We ran HSE06 at r²SCAN's lattice on a C–C defect pair (C(Si)–C(Si)) in 3C-silicon carbide (3C polytype, charge +2, Cs symmetry, local vibrational mode: the 3rd highest of 6) (remark: the structure may be metastable in r2SCAN; may lie within the host's longitudinal optical band) and found that its harmonic wavenumber is 1041 cm-1.
When the gas-phase insertion of Cu(acac) into H2O to form CuH(acac)(OH) (acac: acetylacetonate) is calculated with transition-state theory with Eckart tunneling on ωB97M-V//ωB97X-D3(BJ) (remark: this method missed its lab check on rates; in ωB97M-V at 300 °C it's limited by the product's own Gibbs energy, so only an upper bound; a species has a lower, rearranged form; may be far slower at low pressure), the log10 of the rate constant in cm³ molecule⁻¹ s⁻¹ (100 °C, high-pressure limit) is -29.4, the log10 of the rate constant in cm³ molecule⁻¹ s⁻¹ (200 °C, high-pressure limit) is -26.0, the log10 of the rate constant in cm³ molecule⁻¹ s⁻¹ (300 °C, high-pressure limit) is -23.8 and the log10 of the rate constant in cm³ molecule⁻¹ s⁻¹ (400 °C, high-pressure limit) is -22.2.
When an O atom (bonded to 2 In and 1 Ga at 1.81 to 2.10 Å) in amorphous phase of InGaZnO4 (3 K/ps quench) (defect-free quenched configuration #6) is calculated with r²SCAN (remark: such values missed their lab check; a learned potential made the glass), the quadrupole coupling C_Q of ¹⁷O is 5.94 MHz and the field-gradient asymmetry η is 0.18.
We ran r²SCAN on O bound to the W vacancy in ditungsten carbide (W2C) (P-31m) (O with 3 W and 1 C neighbors, incl. W vacancy formation, μ_O from H2O with H2 as product, μ_W from pure W) (remark: not checked against measurements) and found that its solution energy (without zero-point energy) is 2.02 eV and its solution energy (with zero-point energy) is 1.81 eV.
When a free-standing (10-11) slab, 2.95 nm thick, of rhenium (Re) (P63/mmc) (28 atomic layers thick, outermost Re layer on each side 0.35 Å from the subsurface layer before relaxation) is calculated with RPBE on rescaled r²SCAN geometries (remark: not checked against measurements), the excess energy over the bulk crystal (0 K) is 0.198 eV/atom and the excess energy per nominal surface area (0 K) is 3.13 J/m².
We ran PW6B95-D3(BJ)//ωB97X-D3(BJ) on the gas-phase silylation reaction NbI5 + SiHCl3 → Nb(SiCl3)I4 + HI (remark: not checked against measurements) and found that its reaction enthalpy at 298 K is 79.2 kJ/mol.
We ran r²SCAN on the twin boundary on (40-43) in WC-type TaN (remark: not checked against measurements) and found that its work of cleaving the perfect crystal on the boundary's planes is 6.43 J/m².
When a single Ti adatom at a close-packed step of Al(100) is calculated with GGA-PBEsol (remark: the same calculation in r2SCAN+rVV10 missed its lab check on barriers; the adatom is metastable, as it's lower once it enters or rearranges the surface; it may sink or react before it hops), the hopping barrier on the upper terrace is 0.117 eV, the hopping barrier along the step's foot is 0.234 eV, the barrier for descending the step by a hop, from its upper edge is 1.496 eV, the Ehrlich-Schwoebel barrier by a hop (descent saddle less terrace saddle) is 1.254 eV, the barrier for descending the step by exchange, from its upper edge is 0.070 eV and the Ehrlich-Schwoebel barrier by exchange (descent saddle less terrace saddle) is -0.172 eV.
We ran RPBE//r²SCAN+rVV10 on the reaction SiH3(NiPr2) → SiH3* + NiPr2* (dissociative adsorption) on InP(110) surface without adsorbates (surface supercell of 1.47 nm²) (remark: not checked against measurements) and found that its adsorption energy before reaction (negative if bound) is 0.72 eV, its reaction energy (from the separated reactants to the product) is 1.02 eV and its reaction energy (from the separated reactants to the product, at the best site found) is 0.84 eV.
When the Al–N bond-breaking reaction in the etching of AlN by aqueous HF2⁻ with NH4⁺, modeled by the Al(OH)2(H2O)-NHAl(OH)2(H2O) cluster (3 more waters included explicitly, 1 mol dm⁻³ etchant with its components already associated, metal first takes up the new ligand) is calculated with LC-ωPBE-D3(BJ)/SMD//B3LYP-D4 (remark: this method missed its lab check; the metal has fewer neighbors than in many solids, so may react far more easily than its film; the metal may hold too few waters; ωB97M-V's barriers on metals are below measured ones; forms with a further bridge, which can be much lower, were left out), the Gibbs energy barrier at 25 °C (largest rise from the reactants or any minimum reached first) is 50.0 kJ/mol and the log10 of the Eyring rate per bond in s⁻¹ (25 °C, 1 mol/L of preassociated etchant) is 4.0.
When an O atom (bonded to 2 In and 2 Ga; 3.80 Å from the defect) at interstitial H (charge +1; as a hydroxyl; nearest metals In at 2.5 Å, In at 2.7 Å, In at 2.9 Å, In at 3.2 Å and In at 3.3 Å) in amorphous oxide of In and Ga in the atomic ratio 3:1 is calculated with LAK on r²SCAN geometries (remark: such values missed their lab check; a learned potential made the glass), the quadrupole coupling C_Q of ¹⁷O is 3.16 MHz.
We ran PBEsol ΔSCF on r²SCAN geometries on a vacancy–Re defect pair (V(Mo)–Re(Mo)) in 2H-molybdenum disulfide (2H polytype, at the measured lattice, charge -1, atom: Re with 6 S at 2.36 to 2.39 Å, part of the defect) (remark: such values missed their lab check, which had only other elements; the frozen core may make Re's shifts too large) and found that its core-level Re 4f binding-energy shift (relative to Re on Mo's site at charge +1) is -1.36 eV.
We ran TASK on interstitial H near the interface of Si3N4 on Si(001) (0.4 Å into the amorphous Si3N4 from interface 1, bonded to 1 N at charge +1, bonded to 1 Si at charge -1) (remark: one site in one model; shallow levels aren't counted; its depth differs with its charge) and found that its stable charge with the Fermi level at the VBM of Si is 1 e and its stable charge with the Fermi level at the CBM of Si is -1 e.
We ran DD-r²SCAN on a Mg–Hf defect pair (Mg(Al)–Hf(Al)) in α-alumina (R-3c) (energetically preferred configuration in each charge state) (remark: not checked against measurements) and found that its transition level above valence band (+1/0) is 1.33 eV, its pressure coefficient of the transition level's height above the valence band (+1/0) is -9 meV/GPa and its pressure coefficient of the transition level's depth below the conduction band (+1/0) is 59 meV/GPa.
We ran RPBE//r²SCAN+rVV10 on the reaction Zr* + 4 F* + 3 Zn(C2H5)2(g) → Zr vacancy + ZrF(C2H5)3(g) + 3 ZnF(C2H5)(g) at a top Zr atom (originally bonded to 6 F) on (-111) crystal plane of beta-phase ZrF4, as a surface (cell area 1.80 nm²) (remark: r2SCAN+rVV10 missed its lab check on which materials etch) and found that its overall reaction energy per atom removed is 4.35 eV.
When an isolated Ir adatom at the A-type step (square microfacet) of Hf(0001) is calculated with transition-state theory on r²SCAN+rVV10 with PBEsol's prefactor (remark: this method missed its lab check on barriers; the slab's magnetism may be an artefact), the rate per path of hopping along the step's foot (25 °C) is 0.00032 s⁻¹, the rate per path of hopping along the step's foot (100 °C) is 0.50 s⁻¹, the rate per path of hopping along the step's foot (250 °C) is 2200 s⁻¹ and the rate per path of hopping along the step's foot (400 °C) is 230000 s⁻¹.